| compound | space group | system | functional | remark | net unpaired spin inside the atomic Voronoi polyhedron [electrons] |
|---|---|---|---|---|---|
| monoclinic HfO2 | P21/c | Mg on Hf's site next to Nb on Hf's site, charge 0, spin 1/2, about C1 symmetry, nucleus: Hf with 7 O at 2.03 to 2.23 Å, 2.17 Å from the atom with the most spin | DD-PBE0 on HSE06 geometries | this charge is never the stable one | -0.011 |